DFT results

Within r2SCAN, a nitrogen-on-aluminum antisite defect in aluminum nitride (AlN) (charge state 0) (remark: such values missed their lab check, which had only other elements) is found to have an initial-state Al 2p binding-energy shift from the perfect crystal (one atom 2.3 Å from the defect's centre) of 0.13 eV, an initial-state Al 2p binding-energy shift from the perfect crystal (one atom 2.4 Å from the defect's centre) of 0.17 eV, an initial-state Al 2p binding-energy shift from the perfect crystal (mean over 2 atoms 2.7 Å from the defect's centre) of 0.25 eV, an initial-state Al 2p binding-energy shift from the perfect crystal (mean over 2 atoms 3.1 Å from the defect's centre) of 0.29 eV, an initial-state Al 2p binding-energy shift from the perfect crystal (mean over 2 atoms 3.2 Å from the defect's centre) of 0.43 eV and an initial-state Al 2p binding-energy shift from the perfect crystal (one atom 3.9 Å from the defect's centre) of -0.57 eV.

F on O's site next to a vacancy of Al in α-Al2O3 [R-3c] (charge -2) was studied in r2SCAN (remark: such values missed their lab check, which had only other elements), where its initial-state Al 2p binding-energy shift from the perfect crystal (one atom 0.9 Å from the defect's centre) equals -0.71 eV, its initial-state Al 2p binding-energy shift from the perfect crystal (one atom 2.8 Å from the defect's centre) equals -0.05 eV, its initial-state Al 2p binding-energy shift from the perfect crystal (one atom 3.7 Å from the defect's centre) equals -0.80 eV, its initial-state Al 2p binding-energy shift from the perfect crystal (one atom 4.2 Å from the defect's centre) equals -0.21 eV, its initial-state Al 2p binding-energy shift from the perfect crystal (one atom 5.2 Å from the defect's centre) equals -1.38 eV and its initial-state Al 2p binding-energy shift from the perfect crystal (one atom 5.7 Å from the defect's centre) equals -0.96 eV.